Formula; Symmetry; Theory; V/N [Å³ per atom]
tetragonal SnGe2SiS8; P-4, #81; PBEsol; 24